Relaxed structures from a DFT study of C on O's site next to Si on Al's site in Al2O3 (R-3c)

They can include metastable forms and reference structures, such as a clean host or a free molecule. Learned potentials proposed many of the starting structures, and made any amorphous part.

A periodic cell (Al75CO113Si, net moment 1 μB), relaxed in DD-r2SCAN (32.2% exact exchange):
190
Lattice="4.7188 10.8976 -4.2966 7.0782 -9.5354 -4.2966 -11.797 -1.3622 -4.2966" pbc="T T T"
O -0.719 -1.463 -11.82
O 1.64 0.108 -11.81
O -0.923 1.369 -11.8
Al 0 0.006 -10.979
Al 0.004 -2.719 -10.506
Al -2.358 1.364 -10.498
Al 2.359 1.362 -10.51
O -1.645 -5.33 -9.666
O -3.811 -4.074 -9.653
O 0.915 -4.085 -9.669
O -1.634 -2.827 -9.668
O 3.086 -2.832 -9.665
O -3.997 -1.252 -9.664
O 5.442 -1.255 -9.666
O 0.724 -1.25 -9.665
O -1.445 0.002 -9.662
O 3.274 -0.002 -9.672
O 5.443 1.248 -9.679
O -3.995 1.251 -9.665
O 0.724 1.253 -9.662
O -1.638 2.833 -9.655
O 3.082 2.832 -9.67
O -3.803 4.088 -9.664
O 0.914 4.087 -9.661
O -1.638 5.339 -9.657
Al -4.727 -5.438 -8.816
Al -0.008 -5.448 -8.839
Al -2.359 -1.361 -8.83
Al 2.361 -1.362 -8.834
Al 7.082 -1.37 -8.83
Al -4.717 2.725 -8.83
Al 0 2.726 -8.824
Al 4.721 2.719 -8.845
Al -2.359 6.808 -8.824
Al -2.365 -4.088 -8.355
Al 2.356 -4.089 -8.355
Al -4.715 0.007 -8.355
Al -0.001 -0.001 -8.355
Al 4.728 -0.009 -8.367
Al 9.436 0.001 -8.355
Al 2.363 4.09 -8.359
Al -4.716 8.18 -8.354
Al -4.725 -8.163 -8.341
Al -2.357 4.086 -8.347
O -0.917 -9.534 -7.529
O -3.084 -8.283 -7.512
O -5.453 -6.696 -7.498
O -0.729 -6.699 -7.521
O -3.278 -5.439 -7.503
O 1.441 -5.449 -7.52
O -5.448 -4.191 -7.513
O -0.726 -4.196 -7.52
O 3.985 -4.191 -7.513
O -3.085 -2.611 -7.517
O 1.633 -2.612 -7.52
O 6.354 -2.615 -7.517
O -5.645 -1.352 -7.517
O -0.914 -1.362 -7.519
O 3.801 -1.351 -7.503
O 8.525 -1.35 -7.515
O -3.082 -0.108 -7.518
O 1.644 -0.11 -7.518
O 6.357 -0.112 -7.521
O -5.451 1.47 -7.522
O -0.712 1.47 -7.504
O 4.008 1.457 -7.54
O 8.714 1.472 -7.516
O -3.27 2.721 -7.514
O 1.448 2.727 -7.521
O 6.17 2.717 -7.526
O -5.423 3.984 -7.522
O -0.72 3.974 -7.51
O 4.002 3.969 -7.527
O 8.708 3.977 -7.513
O -7.791 5.577 -7.521
O -3.079 5.56 -7.514
O 1.639 5.558 -7.519
O -5.626 6.818 -7.521
O -0.912 6.81 -7.514
O -3.081 8.064 -7.522
Al -7.083 -6.811 -6.673
Al -2.363 -6.809 -6.684
Al 2.354 -6.814 -6.687
Al -4.721 -2.724 -6.68
Al -0.006 -2.728 -6.685
Al 4.718 -2.725 -6.682
Al 9.446 -2.706 -6.679
Al -7.105 1.384 -6.694
Al -2.355 1.362 -6.678
Al 2.376 1.375 -6.728
Al 7.085 1.355 -6.684
Al 0.005 5.448 -6.673
Al 4.72 5.443 -6.685
Al -4.714 5.453 -6.68
Al -2.362 9.537 -6.69
Al 2.36 -9.54 -6.213
Al -0.002 -5.45 -6.212
Al -4.722 -5.45 -6.198
Al 4.714 -5.444 -6.204
Al -7.082 -1.377 -6.2
Al -2.364 -1.366 -6.21
Al 2.344 -1.369 -6.21
Al 7.08 -1.364 -6.209
Al -4.721 2.725 -6.206
Al 0.012 2.731 -6.192
Al 4.746 2.719 -6.227
Al -9.494 2.751 -6.231
Al -2.353 6.807 -6.203
Al 2.363 6.803 -6.203
Al 7.08 6.808 -6.207
O 3.078 -8.066 -5.373
O 0.913 -6.814 -5.376
O 5.616 -6.813 -5.362
O -1.636 -5.559 -5.37
O 3.078 -5.559 -5.37
O -8.714 -3.975 -5.371
O -3.999 -3.975 -5.366
O 0.721 -3.978 -5.373
O 5.431 -3.969 -5.361
O -6.167 -2.727 -5.369
O -1.449 -2.726 -5.37
O 3.266 -2.715 -5.365
O -8.72 -1.467 -5.382
O -4.003 -1.472 -5.376
O 0.715 -1.476 -5.376
O 5.438 -1.469 -5.372
O -6.374 0.11 -5.395
O -1.641 0.103 -5.373
O 0.949 1.328 -5.375
O -8.535 1.373 -5.385
O -3.808 1.359 -5.371
O 5.638 1.355 -5.377
O -6.354 2.615 -5.367
O -1.626 2.606 -5.358
O 3.115 2.566 -5.421
O -3.993 4.197 -5.368
O 0.74 4.197 -5.367
O 5.456 4.197 -5.386
O -1.441 5.445 -5.367
O 3.287 5.444 -5.377
O 0.725 6.702 -5.374
O 5.448 6.707 -5.371
O 3.084 8.282 -5.372
O 0.909 9.53 -5.374
O 7.775 -5.542 -5.318
O 3.058 0.135 -5.323
Al 4.711 -8.174 -4.526
Al -2.361 -4.088 -4.532
Al 2.357 -4.089 -4.535
Al -9.45 0.01 -4.544
Al -4.732 -0.001 -4.543
Al -0.021 -0.015 -4.529
Al 4.741 -0.007 -4.533
Al -2.355 4.086 -4.526
Al 2.417 4.065 -4.515
Al 4.721 8.181 -4.536
Al 2.359 -6.811 -4.062
Al -4.718 -2.728 -4.056
Al 0.001 -2.735 -4.06
Al 4.715 -2.729 -4.057
Si 2.351 1.323 -4.095
Al -7.088 1.367 -4.069
Al -2.373 1.354 -4.053
Al 4.741 5.472 -4.062
Al 0.017 5.434 -4.045
O 1.503 -0.015 -3.292
O 3.939 1.245 -3.283
C 1.648 2.733 -3.261
O 1.636 -5.339 -3.225
O -0.912 -4.091 -3.223
O 3.802 -4.087 -3.219
O -3.08 -2.835 -3.224
O 1.638 -2.839 -3.224
O -5.449 -1.255 -3.232
O -0.708 -1.261 -3.216
O 4.003 -1.254 -3.219
O -3.283 -0.011 -3.225
O -5.448 1.248 -3.232
O -0.759 1.201 -3.206
O -3.09 2.831 -3.222
O -0.938 4.095 -3.208
O 3.87 4.133 -3.227
O 1.641 5.398 -3.216
Al -2.362 -1.368 -2.385
Al 2.367 -1.376 -2.387
Al -0.033 2.699 -2.361
Al -0.021 0.002 -1.893
O 0.918 -1.356 -1.091
O -1.65 -0.118 -1.066
O 0.688 1.438 -1.021

A periodic cell (Al75CO113Si, charge -1), relaxed in DD-r2SCAN (32.2% exact exchange):
190
Lattice="4.7188 10.8976 -4.2966 7.0782 -9.5354 -4.2966 -11.797 -1.3622 -4.2966" pbc="T T T"
O -0.719 -1.461 -11.819
O 1.642 0.105 -11.804
O -0.926 1.371 -11.801
Al 0.001 0.01 -10.98
Al 0 -2.72 -10.507
Al -2.357 1.364 -10.502
Al 2.36 1.361 -10.511
O -1.649 -5.344 -9.665
O 0.912 -4.086 -9.67
O -1.633 -2.831 -9.667
O 3.079 -2.828 -9.667
O -3.994 -1.252 -9.665
O 0.721 -1.251 -9.664
O 5.438 -1.251 -9.665
O -1.446 0 -9.664
O 3.274 -0.004 -9.667
O 5.446 1.249 -9.673
O -3.993 1.252 -9.665
O 0.723 1.252 -9.662
O -1.641 2.834 -9.66
O 3.082 2.832 -9.669
O -3.803 4.087 -9.667
O 0.913 4.086 -9.662
O -1.64 5.342 -9.662
O -3.813 -4.071 -9.648
Al -0.013 -5.456 -8.844
Al -4.725 -5.441 -8.819
Al -2.358 -1.364 -8.831
Al 2.357 -1.359 -8.827
Al 7.08 -1.368 -8.828
Al -4.72 2.724 -8.829
Al -0.002 2.726 -8.819
Al 4.717 2.718 -8.839
Al -2.36 6.81 -8.826
Al -4.723 -8.163 -8.37
Al -2.363 -4.096 -8.36
Al 2.35 -4.087 -8.355
Al -4.716 0.003 -8.354
Al 0.003 0.003 -8.353
Al 4.722 -0.005 -8.361
Al 9.435 0.001 -8.354
Al -2.36 4.086 -8.352
Al 2.361 4.087 -8.356
Al -4.718 8.183 -8.355
O -0.91 -9.543 -7.511
O -3.083 -8.285 -7.509
O -5.455 -6.698 -7.498
O -0.72 -6.696 -7.506
O -3.276 -5.438 -7.497
O 1.442 -5.447 -7.517
O -5.448 -4.193 -7.513
O -0.725 -4.195 -7.521
O 3.972 -4.185 -7.512
O -3.08 -2.614 -7.517
O 1.632 -2.612 -7.518
O 6.351 -2.61 -7.519
O -5.633 -1.363 -7.52
O -0.912 -1.362 -7.518
O 3.802 -1.353 -7.502
O 8.525 -1.348 -7.511
O -3.081 -0.11 -7.519
O 1.647 -0.113 -7.52
O 6.356 -0.11 -7.52
O -5.444 1.469 -7.519
O -0.721 1.471 -7.516
O 4.006 1.458 -7.537
O 8.713 1.473 -7.517
O -3.27 2.721 -7.515
O 1.447 2.726 -7.521
O 6.171 2.717 -7.525
O -5.42 3.987 -7.528
O -0.73 3.976 -7.525
O 4.005 3.973 -7.535
O 8.706 3.978 -7.515
O -7.79 5.58 -7.521
O -3.083 5.563 -7.519
O 1.638 5.566 -7.531
O -5.627 6.819 -7.522
O -0.916 6.813 -7.521
O -3.082 8.064 -7.521
Al -7.081 -6.813 -6.677
Al -2.363 -6.811 -6.684
Al 2.356 -6.811 -6.686
Al -4.716 -2.727 -6.682
Al -0.004 -2.727 -6.684
Al 4.716 -2.726 -6.683
Al 9.444 -2.727 -6.68
Al -7.106 1.387 -6.684
Al -2.352 1.363 -6.679
Al 2.371 1.372 -6.682
Al 7.084 1.356 -6.682
Al -0.002 5.45 -6.683
Al 4.714 5.44 -6.68
Al -4.717 5.452 -6.683
Al -2.36 9.535 -6.683
Al 2.362 -9.539 -6.211
Al -4.721 -5.454 -6.201
Al -0.003 -5.451 -6.213
Al 4.721 -5.448 -6.207
Al -7.073 -1.372 -6.204
Al -2.361 -1.366 -6.21
Al 2.348 -1.355 -6.199
Al 7.081 -1.366 -6.209
Al -9.487 2.673 -6.239
Al -4.719 2.725 -6.207
Al 0.018 2.732 -6.178
Al 4.742 2.72 -6.223
Al -2.36 6.811 -6.204
Al 2.359 6.796 -6.197
Al 7.077 6.807 -6.208
O 3.081 -8.066 -5.372
O 0.916 -6.814 -5.374
O 5.617 -6.815 -5.374
O -1.635 -5.559 -5.369
O 3.08 -5.558 -5.37
O -8.715 -3.976 -5.371
O -3.999 -3.975 -5.368
O 0.721 -3.98 -5.371
O 5.428 -3.966 -5.361
O -6.164 -2.727 -5.369
O -1.448 -2.727 -5.37
O 3.264 -2.714 -5.363
O -8.715 -1.468 -5.379
O -3.998 -1.475 -5.374
O 0.715 -1.48 -5.372
O 5.437 -1.467 -5.372
O -6.352 0.101 -5.388
O -1.642 0.102 -5.376
O 0.927 1.309 -5.414
O -3.804 1.359 -5.371
O 5.644 1.355 -5.376
O -6.332 2.616 -5.354
O -1.63 2.61 -5.36
O 3.128 2.576 -5.432
O -3.994 4.201 -5.37
O 0.71 4.244 -5.425
O 5.462 4.198 -5.393
O 3.279 5.435 -5.377
O -1.459 5.458 -5.372
O 0.717 6.72 -5.384
O 5.445 6.707 -5.372
O 3.083 8.28 -5.371
O 0.91 9.533 -5.371
O 7.771 -5.535 -5.304
O 3.057 0.135 -5.315
O -8.474 1.371 -5.315
Al -9.446 0.018 -4.552
Al 4.718 -8.17 -4.533
Al -2.36 -4.09 -4.53
Al 2.357 -4.088 -4.535
Al -4.725 -0.003 -4.541
Al -0.009 -0.001 -4.537
Al 4.727 -0.002 -4.536
Al 2.356 4.03 -4.509
Al -2.358 4.096 -4.527
Al 4.72 8.179 -4.536
Al 2.358 -6.811 -4.062
Al -4.716 -2.727 -4.057
Al 0 -2.731 -4.059
Al 4.716 -2.728 -4.058
Al -7.081 1.362 -4.055
Al -2.371 1.356 -4.054
Al 0.02 5.434 -4.054
Al 4.727 5.462 -4.062
Si 2.342 1.392 -3.987
O 1.498 -0.012 -3.278
O 3.98 1.228 -3.268
O 1.634 -5.338 -3.226
O -0.911 -4.089 -3.222
O 3.801 -4.087 -3.219
O -3.078 -2.832 -3.226
O 1.638 -2.838 -3.223
O -5.445 -1.257 -3.226
O -0.707 -1.262 -3.216
O 4.004 -1.261 -3.215
O -3.282 -0.012 -3.225
O -5.442 1.246 -3.223
O -0.766 1.195 -3.209
O -3.096 2.831 -3.226
C 1.665 2.778 -3.245
O -0.965 4.117 -3.216
O 3.9 4.14 -3.214
O 1.632 5.415 -3.228
Al -2.357 -1.368 -2.385
Al 2.368 -1.373 -2.386
Al 0.006 2.718 -2.436
Al -0.017 0.014 -1.895
O 0.918 -1.358 -1.088
O -1.651 -0.121 -1.066
O 0.684 1.428 -1.002

A periodic cell (Al75CO113Si, charge +1, net moment 2 μB), relaxed in r2SCAN:
190
Lattice="4.7594 10.9914 -4.332 7.1392 -9.6175 -4.332 -11.8986 -1.3739 -4.332" pbc="T T T"
O -0.73 -1.482 -11.927
O 1.667 0.105 -11.892
O -0.905 1.377 -11.924
Al 0.005 -0.001 -11.07
Al -0.005 -2.746 -10.587
Al -2.377 1.377 -10.587
Al 2.385 1.388 -10.544
O 0.921 -4.117 -9.753
O -1.653 -2.859 -9.75
O 3.105 -2.856 -9.752
O -4.029 -1.262 -9.754
O -1.457 0.001 -9.754
O -4.028 1.26 -9.755
O -1.651 -5.386 -9.745
O -3.839 -4.125 -9.747
O 0.727 -1.262 -9.75
O 5.488 -1.262 -9.744
O 3.305 0.004 -9.736
O 0.728 1.265 -9.739
O 5.494 1.264 -9.738
O -1.648 2.86 -9.749
O 3.12 2.867 -9.723
O -3.839 4.12 -9.748
O 0.924 4.13 -9.735
O -1.656 5.387 -9.747
Al -4.76 -5.489 -8.902
Al 0.002 -5.489 -8.905
Al -2.381 -1.373 -8.912
Al 2.379 -1.373 -8.905
Al 7.132 -1.376 -8.902
Al -4.76 2.745 -8.908
Al 0 2.753 -8.903
Al 4.77 2.752 -8.894
Al -2.386 6.868 -8.906
Al -4.719 -8.209 -8.376
Al -2.38 -4.122 -8.421
Al 2.38 -4.119 -8.426
Al -4.764 -0.002 -8.425
Al -0.002 0.001 -8.422
Al 4.76 0.002 -8.412
Al 9.513 -0.029 -8.41
Al -2.384 4.123 -8.422
Al 2.384 4.121 -8.409
Al -4.743 8.252 -8.405
O -0.896 -9.606 -7.56
O -5.487 -6.752 -7.574
O -0.718 -6.75 -7.57
O -3.3 -5.495 -7.578
O 1.464 -5.491 -7.58
O -5.491 -4.233 -7.582
O -0.729 -4.23 -7.581
O 4.028 -4.232 -7.583
O -3.11 -2.638 -7.581
O 1.65 -2.634 -7.582
O 6.407 -2.637 -7.581
O -5.688 -1.375 -7.581
O -0.924 -1.374 -7.583
O 3.836 -1.372 -7.576
O 8.593 -1.385 -7.579
O -3.113 -0.114 -7.588
O 1.648 -0.11 -7.576
O 6.414 -0.112 -7.581
O -5.49 1.484 -7.581
O -0.732 1.485 -7.58
O 4.033 1.485 -7.569
O 8.811 1.481 -7.604
O -3.303 2.748 -7.583
O 1.456 2.749 -7.575
O 6.225 2.747 -7.579
O -5.492 4.011 -7.582
O -0.734 4.01 -7.579
O 4.035 4.011 -7.571
O 8.805 4.009 -7.587
O -7.872 5.604 -7.582
O -3.116 5.611 -7.587
O 1.651 5.606 -7.575
O -5.69 6.882 -7.602
O -0.926 6.868 -7.583
O -3.104 8.136 -7.576
O -3.08 -8.339 -7.532
Al -0.001 -2.748 -6.75
Al -2.385 1.371 -6.753
Al -7.141 -6.867 -6.736
Al 2.386 -6.866 -6.738
Al -2.364 -6.85 -6.718
Al 9.516 -2.758 -6.735
Al -4.764 -2.749 -6.744
Al 4.758 -2.747 -6.741
Al -7.137 1.371 -6.735
Al 2.381 1.376 -6.74
Al 7.147 1.373 -6.744
Al -4.765 5.499 -6.746
Al -0.005 5.497 -6.744
Al 4.762 5.493 -6.737
Al -2.369 9.616 -6.725
Al 2.375 -9.608 -6.254
Al 0.01 -5.496 -6.254
Al 4.751 -5.486 -6.262
Al -7.141 -1.376 -6.255
Al -2.39 -1.383 -6.267
Al 2.383 -1.378 -6.259
Al 7.136 -1.376 -6.253
Al -4.76 2.75 -6.259
Al -0.005 2.755 -6.263
Al -2.382 6.87 -6.256
Al 2.376 6.854 -6.254
Al 7.134 6.862 -6.256
Al -4.759 -5.493 -6.249
Al -9.517 2.741 -6.246
Al 4.759 2.746 -6.247
O 3.129 -8.136 -5.417
O 0.934 -6.87 -5.412
O 5.705 -6.884 -5.434
O -1.643 -5.601 -5.409
O 3.117 -5.61 -5.413
O 7.869 -5.621 -5.41
O -8.818 -4 -5.411
O -4.032 -4.01 -5.415
O 0.733 -4.01 -5.415
O 5.49 -4.016 -5.415
O -6.225 -2.751 -5.416
O 3.301 -2.751 -5.415
O -1.456 -2.739 -5.4
O -8.797 -1.495 -5.402
O -4.037 -1.49 -5.419
O 0.723 -1.489 -5.417
O 5.485 -1.487 -5.413
O -6.413 0.11 -5.411
O -1.66 0.101 -5.425
O 3.094 0.108 -5.399
O -8.58 1.385 -5.397
O -3.842 1.369 -5.418
O 0.918 1.379 -5.416
O 5.679 1.372 -5.411
O -6.404 2.641 -5.411
O -1.651 2.628 -5.409
O 3.103 2.633 -5.405
O -4.032 4.235 -5.419
O 0.726 4.231 -5.411
O 5.487 4.231 -5.41
O -1.461 5.496 -5.42
O 3.3 5.492 -5.41
O 0.725 6.759 -5.415
O 5.484 6.756 -5.417
O 3.092 8.346 -5.414
O 0.926 9.622 -5.412
Al 4.781 -8.243 -4.577
Al -2.383 -4.123 -4.573
Al 2.386 -4.126 -4.573
Al -4.765 -0.01 -4.577
Al -0.007 0.007 -4.647
Al 4.757 -0.001 -4.573
Al -2.387 4.124 -4.585
Al 2.378 4.123 -4.573
Al 4.742 8.226 -4.573
Al -9.433 0.025 -4.496
Al 2.389 -6.874 -4.088
Al -4.77 -2.753 -4.097
Al 0.01 -2.769 -4.103
Al 4.759 -2.748 -4.091
Al -7.114 1.395 -4.082
Al -2.408 1.366 -4.108
Al 2.374 1.372 -4.088
Al -0.001 5.505 -4.1
Al 4.757 5.486 -4.087
O -3.118 -2.868 -3.254
O 1.648 -2.862 -3.254
O -3.306 -0.011 -3.256
O 1.405 -0.034 -3.252
O -0.739 1.215 -3.261
O -3.103 2.856 -3.25
O -0.934 4.133 -3.264
O 1.654 -5.387 -3.248
O -0.922 -4.118 -3.244
O 3.837 -4.119 -3.245
O -5.487 -1.265 -3.246
O 4.023 -1.264 -3.247
O -0.732 -1.246 -3.216
O -5.477 1.265 -3.245
O 4.015 1.257 -3.236
O 1.63 2.836 -3.231
O 3.828 4.112 -3.244
O 1.644 5.372 -3.245
Al -0.042 2.783 -2.456
Al -2.436 -1.402 -2.407
Al 2.387 -1.389 -2.41
Si -0.061 -0.09 -2.014
O 0.838 -1.373 -1.164
O -1.613 -0.131 -1.154
C 0.699 1.281 -1.078

A periodic cell (Al75CO113Si, net moment 1 μB), relaxed in r2SCAN:
190
Lattice="4.7594 10.9914 -4.332 7.1392 -9.6175 -4.332 -11.8986 -1.3739 -4.332" pbc="T T T"
O -0.725 -1.476 -11.917
O 1.654 0.109 -11.907
O -0.931 1.38 -11.898
Al 0 0.006 -11.071
Al 0.004 -2.743 -10.59
Al -2.378 1.376 -10.582
Al 2.379 1.374 -10.594
O 3.303 -0.003 -9.752
O 5.49 1.259 -9.759
O -1.659 -5.377 -9.746
O -3.844 -4.109 -9.732
O 0.923 -4.12 -9.749
O -1.648 -2.852 -9.747
O 3.112 -2.857 -9.744
O -4.031 -1.263 -9.743
O 0.73 -1.26 -9.744
O 5.488 -1.265 -9.745
O -1.458 0.002 -9.741
O -4.029 1.262 -9.744
O 0.73 1.263 -9.741
O -1.652 2.858 -9.734
O 3.109 2.857 -9.75
O -3.835 4.123 -9.744
O 0.922 4.122 -9.741
O -1.652 5.385 -9.737
Al -4.768 -5.485 -8.891
Al -0.009 -5.495 -8.914
Al -2.38 -1.373 -8.905
Al 2.381 -1.373 -8.909
Al 7.143 -1.381 -8.904
Al -4.757 2.748 -8.905
Al 0 2.749 -8.899
Al 4.761 2.743 -8.92
Al -2.38 6.867 -8.899
Al -4.766 -8.233 -8.409
Al -2.386 -4.123 -8.422
Al 2.376 -4.124 -8.421
Al -4.755 0.007 -8.422
Al 0 0 -8.421
Al 4.768 -0.008 -8.434
Al 9.517 0.001 -8.421
Al -2.377 4.121 -8.413
Al 2.384 4.125 -8.426
Al -4.757 8.25 -8.42
O -0.924 -9.616 -7.591
O -3.111 -8.355 -7.574
O -5.5 -6.754 -7.56
O -0.735 -6.757 -7.584
O -3.306 -5.486 -7.565
O 1.453 -5.496 -7.582
O -5.495 -4.228 -7.575
O -0.733 -4.232 -7.582
O 4.019 -4.227 -7.575
O -3.112 -2.633 -7.579
O 1.647 -2.635 -7.582
O 6.409 -2.637 -7.579
O -5.694 -1.364 -7.579
O -0.922 -1.374 -7.58
O 3.834 -1.362 -7.564
O 8.598 -1.362 -7.577
O -3.109 -0.11 -7.58
O 1.658 -0.11 -7.579
O 6.412 -0.113 -7.583
O -5.497 1.483 -7.583
O -0.718 1.483 -7.566
O 4.043 1.47 -7.603
O 8.79 1.485 -7.578
O -3.298 2.744 -7.576
O 6.223 2.74 -7.588
O 1.46 2.75 -7.583
O -5.47 4.018 -7.584
O -0.726 4.009 -7.572
O 4.037 4.004 -7.591
O 8.784 4.011 -7.575
O -7.858 5.625 -7.582
O -3.105 5.609 -7.576
O 1.653 5.606 -7.581
O -5.675 6.877 -7.583
O -0.92 6.869 -7.576
O -3.107 8.133 -7.584
Al -7.165 1.397 -6.75
Al 2.398 1.388 -6.782
Al -7.144 -6.87 -6.73
Al -2.384 -6.868 -6.741
Al 2.375 -6.873 -6.744
Al -0.006 -2.751 -6.742
Al -4.761 -2.748 -6.737
Al 4.759 -2.748 -6.739
Al 9.528 -2.729 -6.736
Al -2.376 1.374 -6.735
Al 7.146 1.367 -6.741
Al -4.754 5.499 -6.737
Al 0.005 5.496 -6.73
Al 4.76 5.489 -6.742
Al -2.383 9.619 -6.747
Al 2.38 -9.622 -6.262
Al -0.002 -5.497 -6.261
Al 4.755 -5.492 -6.253
Al -2.385 -1.378 -6.259
Al 2.364 -1.38 -6.259
Al 7.14 -1.376 -6.258
Al -4.762 2.749 -6.255
Al 4.788 2.743 -6.277
Al -9.577 2.774 -6.282
Al -2.374 6.866 -6.251
Al 2.383 6.861 -6.251
Al 7.141 6.866 -6.256
Al -4.762 -5.497 -6.247
Al -7.143 -1.39 -6.248
Al 0.011 2.755 -6.241
O 3.143 2.593 -5.471
O 3.105 -8.135 -5.417
O 0.921 -6.872 -5.421
O 5.665 -6.873 -5.407
O -1.65 -5.607 -5.414
O 3.105 -5.607 -5.415
O 7.843 -5.59 -5.363
O -8.789 -4.009 -5.415
O -4.033 -4.009 -5.41
O 0.727 -4.012 -5.417
O 5.477 -4.003 -5.406
O -6.219 -2.751 -5.413
O -1.461 -2.749 -5.414
O 3.294 -2.738 -5.409
O -8.795 -1.48 -5.426
O -4.038 -1.485 -5.42
O 0.721 -1.489 -5.419
O 5.484 -1.481 -5.416
O -6.429 0.111 -5.439
O -1.656 0.104 -5.417
O 3.085 0.137 -5.367
O 0.954 1.34 -5.42
O -8.609 1.384 -5.431
O -3.841 1.371 -5.415
O 5.687 1.367 -5.421
O -6.409 2.637 -5.411
O -1.641 2.628 -5.403
O -4.027 4.233 -5.412
O 0.745 4.233 -5.41
O 5.504 4.234 -5.431
O -1.454 5.493 -5.411
O 3.315 5.491 -5.421
O 0.731 6.759 -5.418
O 5.495 6.765 -5.415
O 3.11 8.353 -5.416
O 0.917 9.612 -5.418
Al 4.752 -8.244 -4.566
Al -2.381 -4.123 -4.572
Al 2.377 -4.124 -4.574
Al -9.531 0.01 -4.583
Al -4.773 -0.002 -4.582
Al -0.022 -0.016 -4.569
Al 4.781 -0.006 -4.573
Al -2.376 4.122 -4.565
Al 2.437 4.097 -4.554
Al 4.761 8.251 -4.575
Al 2.379 -6.87 -4.093
Al -4.758 -2.751 -4.087
Al 0.001 -2.759 -4.091
Al 4.756 -2.752 -4.088
Si 2.369 1.338 -4.118
Al -7.148 1.379 -4.099
Al -2.393 1.366 -4.084
Al 0.017 5.482 -4.076
Al 4.781 5.518 -4.093
O 1.65 -5.385 -3.252
O -3.106 -2.86 -3.251
O 1.652 -2.863 -3.251
O -5.495 -1.265 -3.258
O -3.311 -0.011 -3.251
O 1.514 -0.016 -3.316
O -5.495 1.258 -3.259
O 3.975 1.256 -3.308
C 1.663 2.76 -3.289
O 3.904 4.168 -3.254
O -0.92 -4.126 -3.25
O 3.835 -4.122 -3.245
O -0.714 -1.272 -3.242
O 4.037 -1.265 -3.245
O -0.765 1.212 -3.233
O -3.116 2.856 -3.249
O -0.946 4.13 -3.235
O 1.654 5.444 -3.242
Al -2.383 -1.38 -2.407
Al 2.388 -1.389 -2.407
Al -0.03 2.722 -2.386
Al -0.022 0.002 -1.906
O 0.926 -1.368 -1.099
O -1.665 -0.119 -1.075
O 0.695 1.451 -1.031
